DFT results

Pt2ZnAu (space group C2/c) / r2SCAN / mean nearest-neighbour (NN) distance of zinc for a coordination number of 12: 2.785 Å / mean nearest-neighbour (NN) distance of gold for a coordination number of 12: 2.810 Å
Ti2Ni9Sb (space group P4/mmm), neutral interstitial B, 48-atom cell, from the pure elements / PET-OMat-S (machine-learned potential) / energy of formation: 0.20 eV
Co3Cu3S8 (space group R-3m), Fe-for-Cu substitution (6-fold site), 1 in 6 / HSE06 / total magnetization of the cell: 2.16 μB / maximum atom-resolved spin moment: 2.235 μB
Z phase (NbCrN), (110) facet, 6.4 Å film / r2SCAN / ⟨dNN⟩: 2.040 Å / slab thickness between the outermost nuclei: 4.570 Å / min. internuclear distance: 1.990 Å
SnPtO4 (space group I41md), S-for-O substitution (next to 1 Pt and 2 Sn), 1 in 16 / GW (G0W0 from r²SCAN) / calculated largest spacing between adjacent energy levels near the Fermi level: 2.009 eV / calculated energy gap between occupied and unoccupied states: 2.009 eV
YNi3AlB (space group P6/mmm), neutral Y vacancy (next to 6 Al, 12 Ni and 2 Y), 36-atom cell, from the pure elements / PBEsol / energy of formation: 1.56 eV
ZrNbO4 (space group C2/m), neutral Zr-on-Nb antisite, 36-atom cell, from the pure elements / PET-OMAD-S (machine-learned potential) / energy of formation: -2.41 eV
Zr2Pd4ZnAl (space group P-3m1) / PET-OMat-S (machine-learned potential) / volume: 17.3 Å³ per atom
HfCoAl5 (space group P4/mmm), neutral Al vacancy (11-fold site), 28-atom cell / HSE06 / D(E) averaged from about 0.4 eV below to about 0.4 eV above EF: 0.264 states/eV per atom
AlGa3S4F4 (space group P3m1) / rVV10 / effective mass of electrons: 0.28 m_0
ordered ScSi0.75Ge0.25 (space group Cm) / PBEsol / D(E) averaged from about 0.4 eV below to about 0.4 eV above EF: 0.525 states/eV per atom / alloy formation enthalpy from the Cmcm parent compounds ScSi and ScGe: 4.122 meV/atom
La2Pt4Al3Sn (space group P-4m2), Zn substituting for Al (4-fold site), 6.67% Zn / PBEsol / D(E) averaged from about 0.4 eV below to about 0.4 eV above EF: 0.604 states/eV per atom
Nb3Au2 (space group I4/mmm), (110) facet, 4.8 Å film / vdW-DF2 (remark: doubtful: it includes the strain energy of another functional's geometry) / surface energy: 1.15 J/m2
Mg2ZnSi (space group Amm2), (010) surface, 9.7 Å film / HSE06 (remark: doubtful: it includes the strain energy of another functional's geometry) / surface energy: 0.92 J/m2
Ge3O4 (space group Pbam), (010) facet, 8.4 Å film / LDA / calculated direct gap Eg,dir: 2.089 eV
In3GaTeSe2S (space group P2/m) / PET-MAD-S 1.6+D3(BJ) (machine-learned potential) / volume: 28.8 Å³ per atom
In2AlN2As (space group Imm2), (100) surface, 9.2 Å film / rev-vdW-DF2 / calculated direct gap Eg,dir: 0.718 eV
PdPt3Ge2 (space group Pmc21), (110) surface, 9.9 Å film / HSE06 (remark: doubtful: it includes the strain energy of another functional's geometry) / surface energy: 1.34 J/m2
LaRh2Si2N (space group I4/mmm), F substituting for N, 1 in 5 / r2SCAN / D(E) averaged from about 0.4 eV below to about 0.4 eV above EF: 0.332 states/eV per atom
PdCuAl2 (space group P4/mmm), Pt-for-Cu substitution, 1 in 8 / r2SCAN (remark: doubtful) / substitution energy: -1.69 eV
TiIrP (space group Pnma), neutral Ti on the Ir site, 24-atom cell, from the pure elements / SevenNet-0 (machine-learned potential) / energy of formation: -0.50 eV
TaMnB4 (space group P6/mmm) / PBEsol / a-axis lattice constant: 3.045 Å / c lattice constant: 6.126 Å
Hf3Zr2C2N3 (space group Cm), Cl substituting for C (next to 3 Hf and 3 Zr), 1 in 6 / r2SCAN / substitution energy: 1.94 eV
ZnAs2 (space group P21/c), Ni-for-Zn substitution (site 1 of 2), 1 in 8 / r²SCAN+rVV10 (remark: doubtful: the moment doesn't fit the electron count, so bands are partly filled on this k-mesh) / total magnetization of the cell: 1.056 μB / maximum atom-resolved spin moment: 0.597 μB